First-principles data

WC-type NbN, molybdenum replacing niobium, 1 in 18 / DFT (r2SCAN) / substitution energy: 1.43 eV
(100) tetragonal Rh2Pt surface (space group #139), 5.4 Å film / WC (remark: doubtful) / density of states within about 0.2 eV of the Fermi energy: 2.142 states/eV per atom
cubic Mn2CoIn (space group #216), neutral indium-on-manganese antisite defect (next to 4 Co and 4 Mn), 32-atom cell, from the pure elements / DFT (r2SCAN) (remark: doubtful: the run may have ended in a false, metastable or unconverged electronic or spin state) / energy of formation: 3.72 eV
tetragonal Y2CuNi3Ge4 (space group #115) / r²SCAN+SOC / density of states within about 0.4 eV of the Fermi energy: 0.423 states/eV per atom
Ta2Nb2Ru (space group I4/mmm), (001) surface, 16.3 Å film / MVS / work function: 4.03 eV
tetragonal La2IrPt3Ga4 (space group #115), neutral hydrogen interstitial, 30-atom cell / DFT (r2SCAN) / max. displacement of host atoms: 0.065 Å
B4P2AsSb (space group P-4m2), neutral As vacancy, 32-atom cell, from the pure elements / hybrid DFT (HSE06) (remark: doubtful: it includes the strain energy of another functional's geometry) / energy of formation: 5.87 eV
tetragonal Cu3AlS4 (space group #121) / DFT (r2SCAN) / density of states within about 0.4 eV of the Fermi energy: 0.606 states/eV per atom